Relaxed structures from a DFT study of Ta on Si's site at the Frank partial of interstitial type in Si (Fd-3m)

They can include metastable forms and reference structures, such as a clean host or a free molecule. Learned potentials proposed many of the starting structures, and made any amorphous part.

The defect in the dipole's cell (Si623Ta, net moment 1 μB), relaxed in r2SCAN:
624
Lattice="20.0514 -20.3168 -0.0005 20.2121 20.3168 -0.0013 0 0 15.3992" pbc="T T T"
Si 25.353 -12.404 0.017
Si 18.655 -9.754 0.019
Si 14.126 -9.147 0.008
Si 20.905 -9.009 0.035
Si 14.142 -6.759 0.043
Si 32.287 -3.988 -0.002
Si 25.573 6.799 0.028
Si 18.801 9.018 0.033
Si 21.049 9.771 0.012
Si 14.336 12.385 0.02
Si 25.37 -10.063 0.05
Si 27.656 -9.544 0.09
Si 27.654 -7.166 0.098
Si 20.935 -6.657 0.069
Si 29.917 -6.596 0.102
Si 23.217 -5.973 0.084
Si 16.379 -5.892 0.064
Si 29.961 -4.207 0.127
Si 23.272 -3.594 0.114
Si 16.393 -3.514 0.111
Si 25.574 -2.912 0.127
Si 11.802 -2.808 0.119
Si 18.675 -2.737 0.115
Ta 30.358 -0.085 0.077
Si 21.054 2.75 0.109
Si 27.941 2.918 0.085
Si 23.333 3.533 0.094
Si 16.459 3.599 0.128
Si 23.341 5.915 0.052
Si 16.501 5.973 0.091
Si 9.777 6.551 0.125
Si 18.78 6.666 0.068
Si 12.043 7.129 0.11
Si 12.04 9.509 0.091
Si 14.324 10.042 0.053
Si 25.62 -0.484 0.178
Si 18.729 -0.366 0.176
Si 21.008 0.378 0.167
Si 14.17 2.889 0.159
Si 9.755 4.156 0.173
Si 27.858 0.418 0.293
Si 14.179 0.47 0.273
Si 11.914 -0.295 0.426
Si 8.284 -1.334 1.476
Si 5.995 -1.134 1.604
Si 31.487 1.621 1.553
Si 33.693 -1.126 1.698
Si 5.936 1.126 1.66
Si 33.72 1.148 1.681
Si 3.823 1.952 1.749
Si 37.779 1.98 1.749
Si 22.062 18.351 1.742
Si 19.716 -19.147 1.764
Si 6.381 -4.758 1.844
Si 8.5 -3.627 1.843
Si 35.813 -1.948 1.767
Si 22.121 16.01 1.84
Si 19.911 19.157 1.764
Si 24.11 -16.066 1.876
Si 17.553 -15.993 1.851
Si 19.749 -15.205 1.865
Si 26.439 -13.26 1.942
Si 13.111 -13.134 1.883
Si 19.753 -12.873 1.904
Si 15.29 -12.192 1.9
Si 21.988 -12.148 1.921
Si 15.29 -9.843 1.931
Si 10.814 -9.553 1.898
Si 17.517 -9.001 1.948
Si 10.859 -7.178 1.892
Si 33.347 -4.785 1.933
Si 35.627 -4.253 1.883
Si 31.235 3.863 1.904
Si 6.356 4.733 1.9
Si 33.365 4.876 1.865
Si 28.847 7.246 1.893
Si 22.199 9.033 1.94
Si 28.89 9.62 1.895
Si 24.426 9.896 1.919
Si 17.703 12.15 1.919
Si 24.43 12.253 1.887
Si 19.936 12.883 1.898
Si 26.612 13.234 1.868
Si 19.929 15.214 1.86
Si 28.741 -10.456 2.021
Si 22.013 -9.813 1.958
Si 24.289 -9.191 1.977
Si 31.003 -7.518 2.021
Si 24.316 -6.828 2.007
Si 17.534 -6.643 1.985
Si 26.598 -6.223 2.025
Si 12.984 -6.022 1.972
Si 19.798 -5.874 1.998
Si 12.973 -3.588 2.034
Si 19.835 -3.512 2.033
Si 22.129 -2.786 2.041
Si 15.236 -2.734 2.043
Si 24.504 2.753 2.015
Si 19.897 3.528 2.03
Si 26.752 3.64 2.007
Si 19.925 5.892 1.995
Si 26.734 6.075 1.958
Si 13.111 6.197 2.039
Si 22.187 6.67 1.974
Si 15.392 6.817 2.013
Si 8.693 7.483 2.035
Si 15.413 9.18 1.981
Si 17.686 9.814 1.956
Si 10.957 10.424 2.02
Si 13.258 13.217 1.96
Si 26.648 -3.819 2.052
Si 28.94 -3.231 2.103
Si 22.188 -0.41 2.076
Si 17.585 0.42 2.108
Si 24.48 0.351 2.1
Si 17.607 2.796 2.054
Si 10.791 3.15 2.132
Si 13.072 3.792 2.075
Si 15.314 -0.34 2.168
Si 28.951 -0.815 2.324
Si 10.869 0.714 2.428
Si 8.811 -0.065 3.34
Si 30.923 0.13 3.297
Si 5.014 -1.922 3.552
Si 32.532 -1.584 3.633
Si 7.131 1.595 3.584
Si 34.679 1.957 3.616
Si 20.731 -18.345 3.697
Si 2.856 -1.158 3.659
Si 36.819 -1.143 3.689
Si 2.819 1.154 3.675
Si 36.82 1.173 3.69
Si 18.906 18.353 3.699
Si 20.823 -16.003 3.787
Si 23.041 -15.268 3.804
Si 16.478 -15.216 3.788
Si 23.076 -12.954 3.843
Si 16.439 -12.894 3.822
Si 18.651 -12.093 3.835
Si 11.961 -10.205 3.827
Si 9.709 -6.528 3.807
Si 5.175 -4.21 3.76
Si 9.725 -4.139 3.792
Si 32.25 -3.881 3.826
Si 7.439 3.877 3.822
Si 29.965 4.244 3.826
Si 34.525 4.25 3.782
Si 29.985 6.619 3.824
Si 32.132 7.754 3.811
Si 25.583 9.193 3.849
Si 27.741 10.268 3.821
Si 21.049 12.112 3.826
Si 27.783 12.631 3.799
Si 23.261 12.925 3.808
Si 16.615 12.951 3.845
Si 23.219 15.246 3.77
Si 16.645 15.266 3.809
Si 18.857 16.009 3.785
Si 25.356 -12.4 3.868
Si 25.375 -10.058 3.901
Si 18.657 -9.752 3.87
Si 27.66 -9.534 3.942
Si 14.125 -9.148 3.86
Si 20.906 -9.007 3.886
Si 14.142 -6.759 3.894
Si 20.934 -6.656 3.92
Si 23.215 -5.972 3.934
Si 16.38 -5.891 3.914
Si 27.931 2.854 3.926
Si 23.338 3.529 3.937
Si 23.341 5.913 3.899
Si 16.501 5.974 3.94
Si 18.78 6.666 3.917
Si 25.57 6.801 3.881
Si 18.801 9.018 3.883
Si 12.041 9.508 3.943
Si 21.049 9.771 3.862
Si 14.326 10.034 3.91
Si 14.341 12.373 3.882
Si 27.662 -7.153 3.951
Si 29.931 -6.593 3.968
Si 29.947 -4.203 4.014
Si 23.268 -3.595 3.963
Si 16.395 -3.513 3.96
Si 25.559 -2.893 3.979
Si 11.802 -2.809 3.969
Si 18.678 -2.736 3.961
Si 18.742 -0.365 4.015
Si 21.03 0.377 3.999
Si 21.058 2.75 3.954
Si 14.171 2.889 4.008
Si 16.459 3.599 3.977
Si 9.754 4.154 4.023
Si 9.776 6.549 3.976
Si 12.042 7.128 3.961
Si 25.595 -0.467 4.057
Si 14.178 0.469 4.12
Si 27.878 0.311 4.151
Si 11.914 -0.296 4.274
Si 8.279 -1.334 5.327
Si 31.383 1.375 5.347
Si 5.989 -1.134 5.457
Si 5.926 1.127 5.516
Si 33.669 1.16 5.5
Si 19.735 -19.148 5.631
Si 35.827 -1.946 5.619
Si 33.72 -1.104 5.565
Si 3.81 1.952 5.608
Si 37.805 1.984 5.628
Si 22.064 18.351 5.597
Si 19.914 19.157 5.624
Si 24.109 -16.067 5.727
Si 17.561 -15.99 5.708
Si 19.755 -15.203 5.719
Si 13.087 -13.188 5.73
Si 15.271 -12.22 5.749
Si 10.858 -7.179 5.743
Si 6.379 -4.757 5.696
Si 35.622 -4.249 5.728
Si 8.499 -3.627 5.694
Si 31.2 3.675 5.703
Si 33.316 4.803 5.708
Si 24.429 12.255 5.738
Si 19.938 12.882 5.75
Si 26.611 13.235 5.721
Si 19.932 15.214 5.714
Si 22.124 16.01 5.692
Si 26.439 -13.259 5.792
Si 19.756 -12.871 5.756
Si 21.99 -12.146 5.772
Si 15.28 -9.863 5.781
Si 22.015 -9.811 5.808
Si 10.813 -9.555 5.751
Si 24.29 -9.187 5.827
Si 17.509 -9.012 5.798
Si 17.528 -6.651 5.835
Si 12.983 -6.022 5.823
Si 19.792 -5.88 5.847
Si 33.33 -4.738 5.753
Si 6.355 4.733 5.75
Si 19.925 5.891 5.843
Si 26.729 6.058 5.805
Si 22.187 6.669 5.822
Si 28.837 7.249 5.754
Si 22.199 9.032 5.789
Si 15.415 9.176 5.835
Si 28.886 9.622 5.75
Si 17.687 9.813 5.807
Si 24.424 9.898 5.771
Si 17.705 12.15 5.772
Si 13.253 13.249 5.796
Si 28.742 -10.454 5.871
Si 31.006 -7.519 5.879
Si 24.316 -6.824 5.856
Si 26.596 -6.21 5.876
Si 26.636 -3.802 5.903
Si 12.973 -3.588 5.884
Si 19.829 -3.516 5.882
Si 22.12 -2.788 5.89
Si 15.237 -2.735 5.892
Si 22.163 -0.411 5.932
Si 17.588 0.419 5.948
Si 24.491 2.749 5.869
Si 17.608 2.794 5.901
Si 19.897 3.527 5.877
Si 26.749 3.614 5.851
Si 13.074 3.79 5.925
Si 13.112 6.195 5.888
Si 15.393 6.814 5.865
Si 8.693 7.485 5.885
Si 10.96 10.423 5.873
Si 28.913 -3.161 5.95
Si 15.316 -0.341 6.013
Si 24.44 0.349 5.959
Si 10.792 3.149 5.982
Si 28.842 -0.713 6.196
Si 10.873 0.713 6.276
Si 8.816 -0.065 7.187
Si 30.849 0.083 7.203
Si 5.008 -1.92 7.406
Si 7.138 1.595 7.429
Si 32.518 -1.579 7.483
Si 2.849 -1.158 7.518
Si 2.809 1.154 7.54
Si 36.773 1.173 7.533
Si 34.618 1.946 7.465
Si 20.718 -18.347 7.574
Si 20.822 -16.004 7.642
Si 16.463 -15.225 7.636
Si 5.174 -4.208 7.612
Si 9.726 -4.139 7.641
Si 36.81 -1.142 7.551
Si 29.969 4.18 7.645
Si 34.505 4.24 7.629
Si 23.219 15.248 7.624
Si 18.851 16.012 7.634
Si 18.899 18.356 7.556
Si 23.041 -15.268 7.655
Si 23.075 -12.955 7.695
Si 16.431 -12.902 7.671
Si 25.355 -12.4 7.718
Si 18.644 -12.098 7.684
Si 11.959 -10.221 7.674
Si 18.652 -9.757 7.72
Si 14.121 -9.157 7.709
Si 20.901 -9.012 7.735
Si 14.139 -6.766 7.744
Si 9.708 -6.527 7.657
Si 32.248 -3.875 7.672
Si 7.441 3.878 7.671
Si 29.992 6.573 7.657
Si 25.569 6.795 7.727
Si 32.127 7.732 7.657
Si 18.802 9.016 7.734
Si 25.583 9.189 7.697
Si 21.049 9.77 7.713
Si 27.74 10.267 7.675
Si 21.049 12.112 7.678
Si 14.336 12.392 7.722
Si 27.783 12.63 7.652
Si 23.259 12.926 7.66
Si 16.613 12.955 7.694
Si 16.637 15.271 7.657
Si 25.374 -10.057 7.75
Si 27.659 -9.532 7.79
Si 27.658 -7.15 7.799
Si 20.929 -6.661 7.769
Si 29.921 -6.572 7.809
Si 23.208 -5.975 7.784
Si 16.375 -5.896 7.763
Si 29.938 -4.174 7.845
Si 23.254 -3.599 7.815
Si 16.391 -3.517 7.809
Si 25.539 -2.892 7.833
Si 11.803 -2.809 7.819
Si 18.672 -2.739 7.811
Si 21 0.375 7.848
Si 21.049 2.748 7.804
Si 27.905 2.831 7.79
Si 23.328 3.531 7.788
Si 16.462 3.595 7.827
Si 23.337 5.913 7.75
Si 16.503 5.969 7.79
Si 9.778 6.55 7.824
Si 18.781 6.664 7.767
Si 12.045 7.126 7.81
Si 12.043 9.504 7.791
Si 14.324 10.047 7.754
Si 25.535 -0.467 7.925
Si 18.724 -0.368 7.865
Si 14.172 2.887 7.857
Si 9.756 4.155 7.872
Si 27.794 0.303 8.044
Si 14.184 0.469 7.969
Si 11.918 -0.296 8.123
Si 8.286 -1.333 9.174
Si 31.341 1.35 9.221
Si 5.997 -1.133 9.304
Si 33.687 -1.104 9.434
Si 5.94 1.127 9.363
Si 33.627 1.158 9.372
Si 19.676 -19.147 9.494
Si 6.38 -4.756 9.545
Si 8.501 -3.626 9.543
Si 35.799 -1.94 9.478
Si 3.829 1.953 9.454
Si 37.724 1.972 9.5
Si 31.186 3.656 9.548
Si 22.118 16.012 9.543
Si 22.048 18.354 9.454
Si 19.893 19.158 9.487
Si 24.112 -16.065 9.577
Si 17.544 -16 9.559
Si 19.743 -15.21 9.568
Si 26.441 -13.259 9.641
Si 13.081 -13.201 9.581
Si 19.747 -12.878 9.606
Si 15.263 -12.227 9.598
Si 21.983 -12.151 9.622
Si 15.276 -9.869 9.631
Si 10.812 -9.563 9.597
Si 17.504 -9.017 9.648
Si 10.858 -7.184 9.59
Si 33.324 -4.735 9.604
Si 35.616 -4.245 9.578
Si 6.357 4.734 9.6
Si 33.303 4.789 9.561
Si 28.849 7.218 9.595
Si 22.199 9.032 9.64
Si 28.892 9.6 9.594
Si 24.424 9.896 9.618
Si 17.703 12.152 9.622
Si 24.429 12.254 9.586
Si 19.935 12.884 9.6
Si 26.61 13.237 9.569
Si 13.25 13.252 9.644
Si 19.926 15.217 9.563
Si 28.742 -10.454 9.718
Si 22.01 -9.816 9.657
Si 24.286 -9.192 9.676
Si 31.004 -7.517 9.716
Si 24.31 -6.828 9.705
Si 17.524 -6.656 9.684
Si 26.59 -6.215 9.725
Si 12.983 -6.026 9.672
Si 19.786 -5.885 9.697
Si 26.628 -3.807 9.747
Si 12.973 -3.591 9.733
Si 19.821 -3.521 9.734
Si 22.108 -2.793 9.742
Si 15.237 -2.736 9.743
Si 24.476 2.748 9.721
Si 19.896 3.526 9.73
Si 26.732 3.619 9.703
Si 19.924 5.89 9.695
Si 26.726 6.056 9.655
Si 13.113 6.194 9.738
Si 22.186 6.668 9.674
Si 15.393 6.815 9.711
Si 8.694 7.484 9.734
Si 15.414 9.178 9.677
Si 17.687 9.815 9.656
Si 10.959 10.424 9.714
Si 28.904 -3.165 9.795
Si 22.12 -0.415 9.782
Si 24.374 0.349 9.807
Si 17.586 0.418 9.806
Si 17.607 2.793 9.754
Si 10.793 3.149 9.831
Si 13.075 3.789 9.774
Si 15.315 -0.342 9.867
Si 28.827 -0.717 10.038
Si 10.876 0.714 10.125
Si 8.819 -0.067 11.037
Si 30.795 0.118 11.128
Si 5.017 -1.922 11.251
Si 7.143 1.595 11.281
Si 20.731 -18.346 11.4
Si 32.467 -1.567 11.354
Si 2.86 -1.158 11.36
Si 36.764 -1.144 11.423
Si 2.82 1.154 11.375
Si 36.675 1.17 11.42
Si 34.481 1.91 11.396
Si 18.865 18.359 11.416
Si 20.821 -16.004 11.487
Si 23.039 -15.269 11.504
Si 16.448 -15.238 11.486
Si 23.074 -12.956 11.543
Si 16.421 -12.912 11.521
Si 18.635 -12.105 11.533
Si 11.96 -10.219 11.523
Si 9.709 -6.528 11.504
Si 5.174 -4.209 11.461
Si 9.727 -4.14 11.49
Si 32.242 -3.872 11.525
Si 7.442 3.878 11.521
Si 29.982 4.164 11.504
Si 34.489 4.217 11.484
Si 30.001 6.56 11.511
Si 32.126 7.734 11.507
Si 25.583 9.192 11.545
Si 27.743 10.264 11.515
Si 21.049 12.112 11.526
Si 27.785 12.628 11.495
Si 23.26 12.924 11.508
Si 16.61 12.957 11.544
Si 23.218 15.246 11.47
Si 16.634 15.273 11.507
Si 18.845 16.014 11.484
Si 25.354 -12.403 11.566
Si 25.372 -10.061 11.599
Si 18.647 -9.764 11.569
Si 27.657 -9.539 11.638
Si 14.121 -9.156 11.558
Si 20.896 -9.017 11.585
Si 27.656 -7.16 11.645
Si 14.14 -6.765 11.593
Si 20.924 -6.667 11.619
Si 23.202 -5.984 11.633
Si 16.376 -5.896 11.614
Si 27.898 2.836 11.631
Si 23.329 3.533 11.645
Si 23.338 5.915 11.602
Si 16.502 5.973 11.64
Si 18.78 6.665 11.617
Si 25.569 6.8 11.575
Si 18.802 9.017 11.583
Si 12.041 9.507 11.638
Si 21.049 9.77 11.562
Si 14.325 10.039 11.599
Si 14.336 12.38 11.564
Si 29.922 -6.595 11.65
Si 29.938 -4.206 11.672
Si 23.247 -3.609 11.665
Si 16.392 -3.516 11.661
Si 25.532 -2.91 11.681
Si 11.803 -2.808 11.668
Si 18.672 -2.739 11.665
Si 25.469 -0.49 11.747
Si 18.725 -0.367 11.726
Si 21.003 0.377 11.715
Si 21.05 2.749 11.66
Si 14.172 2.888 11.708
Si 16.46 3.598 11.677
Si 9.757 4.155 11.722
Si 9.778 6.55 11.674
Si 12.044 7.128 11.658
Si 27.686 0.307 11.814
Si 14.182 0.469 11.821
Si 11.917 -0.296 11.974
Si 8.287 -1.335 13.025
Si 5.998 -1.134 13.153
Si 5.938 1.126 13.21
Si 19.711 -19.15 13.317
Si 35.722 -1.93 13.343
Si 33.579 -1.115 13.346
Si 33.399 1.15 13.314
Si 31.034 1.252 13.332
Si 3.825 1.952 13.298
Si 37.772 1.976 13.307
Si 22.063 18.35 13.292
Si 19.913 19.157 13.318
Si 24.111 -16.066 13.425
Si 17.55 -15.998 13.403
Si 19.746 -15.207 13.415
Si 13.079 -13.193 13.431
Si 15.263 -12.223 13.448
Si 10.813 -9.556 13.444
Si 10.859 -7.18 13.439
Si 6.381 -4.759 13.393
Si 33.333 -4.768 13.437
Si 35.611 -4.244 13.428
Si 8.501 -3.628 13.392
Si 31.198 3.615 13.406
Si 6.356 4.732 13.449
Si 33.294 4.797 13.406
Si 28.851 7.237 13.435
Si 28.891 9.613 13.438
Si 24.43 12.253 13.436
Si 19.935 12.883 13.448
Si 26.613 13.233 13.417
Si 19.927 15.215 13.41
Si 22.12 16.009 13.39
Si 26.439 -13.261 13.491
Si 19.75 -12.876 13.453
Si 21.985 -12.151 13.47
Si 15.277 -9.865 13.48
Si 22.01 -9.816 13.506
Si 24.285 -9.195 13.526
Si 17.506 -9.014 13.497
Si 17.527 -6.653 13.535
Si 12.983 -6.022 13.521
Si 19.79 -5.882 13.548
Si 26.746 3.636 13.547
Si 19.924 5.892 13.545
Si 26.732 6.071 13.501
Si 22.186 6.67 13.525
Si 22.199 9.033 13.49
Si 15.413 9.18 13.529
Si 17.686 9.814 13.505
Si 24.425 9.896 13.468
Si 17.703 12.15 13.469
Si 13.25 13.228 13.486
Si 28.74 -10.458 13.568
Si 31 -7.524 13.567
Si 24.31 -6.833 13.553
Si 26.592 -6.229 13.573
Si 26.639 -3.826 13.592
Si 12.972 -3.588 13.583
Si 19.827 -3.518 13.585
Si 28.921 -3.199 13.611
Si 22.118 -2.79 13.596
Si 15.236 -2.734 13.593
Si 28.894 -0.74 13.598
Si 22.147 -0.412 13.649
Si 17.606 2.795 13.605
Si 24.492 2.754 13.575
Si 19.895 3.528 13.582
Si 13.074 3.791 13.624
Si 13.111 6.197 13.588
Si 15.392 6.817 13.562
Si 8.693 7.482 13.583
Si 10.956 10.42 13.565
Si 15.313 -0.341 13.719
Si 17.583 0.42 13.66
Si 24.416 0.355 13.672
Si 10.792 3.15 13.682
Si 10.874 0.714 13.976
Si 8.817 -0.066 14.887
Si 5.017 -1.923 15.1
Si 7.139 1.595 15.129
Si 34.597 1.947 15.139
Si 20.733 -18.346 15.243
Si 2.859 -1.159 15.207
Si 36.801 -1.148 15.234
Si 2.821 1.153 15.222
Si 36.758 1.168 15.214
Si 18.894 18.354 15.243
Si 20.822 -16.005 15.335
Si 16.461 -15.222 15.332
Si 5.175 -4.211 15.309
Si 9.726 -4.14 15.34
Si 32.369 -1.695 15.266
Si 30.018 4.237 15.348
Si 34.502 4.244 15.318
Si 27.785 12.627 15.346
Si 23.219 15.245 15.32
Si 18.848 16.011 15.331
Si 23.04 -15.269 15.353
Si 23.073 -12.957 15.392
Si 16.432 -12.898 15.367
Si 18.645 -12.096 15.381
Si 11.963 -10.203 15.372
Si 9.709 -6.529 15.355
Si 7.441 3.877 15.371
Si 30.004 6.612 15.357
Si 32.135 7.758 15.357
Si 25.585 9.191 15.396
Si 27.744 10.264 15.366
Si 21.049 12.112 15.375
Si 23.261 12.924 15.358
Si 16.612 12.954 15.391
Si 16.635 15.27 15.352
